First-principles data

GaIn3Te2Se2 (P3m1), lead substituting for indium (next to 1 In and 3 Te), 1 in 12
functional: HSE06 hybrid DFT
remark: doubtful
net spin moment of the cell: 0.495 μB
largest spin moment on one atom: 0.095 μB

BiSb3Se6, tin substituting for antimony (site 1 of 3) in a sheet, 1 in 6
functional: r2SCAN meta-GGA
remark: doubtful: the moment doesn't fit the electron count, so bands are partly filled on this k-mesh
net spin moment of the cell: 0.778 μB
largest spin moment on one atom: 0.144 μB

potassium sodium gallium arsenide (K2NaGaAs2) (C2/c), lead substituting for gallium, 1 in 4
functional: r2SCAN meta-GGA
remark: doubtful
net spin moment of the cell: 0.227 μB
largest spin moment on one atom: 0.020 μB

magnesium zinc sulfide (MgZn3S4) (Pmm2), phosphorus substituting for sulfur (next to 2 Mg and 2 Zn), under +3% of biaxial strain in the (001) plane, 12.5% P
functional: RPBE
remark: doubtful
net spin moment of the cell: 0.958 μB